At the r2SCAN meta-GGA level, ordered Ba0.5Sr0.5AuSBr (space group P4mm) shows a theoretical band-gap energy of 0.0 eV.
At the PBEsol0 level, Ba2MgWO6 (space group P4/mmm) (P4/mmm atomic arrangement with 67% mixed pairs) shows a theoretical band-gap energy of 3.3 eV.
According to HSE06 hybrid DFT, Cs5AgO2Te (space group P4/mmm) has a theoretical band-gap energy of 2.2 eV.
At the DFT (PBEsol) level, HfZrTaO6 (space group I4mm) shows a theoretical band-gap energy of 0.0 eV.